Simulation summary

HSE06 (relaxed in HSE06) run on H interstitial in an amorphous In-Nb mixed oxide (In:Nb = 5:1 by moles of metal), mean value over the sites (remark: a learned potential made the glass; not checked against measurements; leaves out levels buried in the valence band, so may be too shallow; some of its traps are shallow in r2SCAN, and may ionise in a larger cell) finished: filled Kohn–Sham defect state relative to the conduction-band bottom, charge -1, hydroxyl neighbouring two trapped electrons = -1.39 eV
r2SCAN meta-GGA run on H interstitial in an amorphous Sn-Zn mixed oxide (Sn:Zn = 2:1 by moles of metal), mean value over the sites (remark: a learned potential made the glass; not checked against measurements; leaves out levels buried in the valence band, so may be too shallow; some of its traps are shallow in r2SCAN, and may ionise in a larger cell) finished: filled Kohn–Sham defect state relative to the conduction-band bottom, charge -1, hydroxyl neighbouring two trapped electrons = -0.36 eV
HSE06 hybrid DFT run on oxygen vacancy in 3:1:2 amorphous In-Si-Zn oxide (In:Si:Zn cation ratio), averaged over 3 sites with 2 In and 1 Si around the O site (remark: a learned potential made the glass; probably too shallow; leaves out levels buried in the valence band; some of its traps are shallow in r2SCAN, and may ionise in a larger cell) finished: E_KS − E_CBM for the filled defect level, q = 0 = -1.37 eV
r2SCAN meta-GGA run on O vacancy in amorphous In–Sc–O with a cation ratio In:Sc of 5:1, mean value over the sites (remark: a learned potential made the glass; probably too shallow; leaves out levels buried in the valence band, so may be too shallow) finished: E_KS − E_CBM for the filled defect level, q = 0 = -0.66 eV